Simulation summary

substitutional Zn at the Ni site of the Σ5 (310)[001] symmetric tilt grain boundary in CsCl-type NiAl, substitutional at the most open Ni site, one solute per 0.78 nm²; r²SCAN (remark: not checked against measurements); segregation energy relative to a substitutional site in bulk NiAl (negative = favorable segregation) -0.45 eV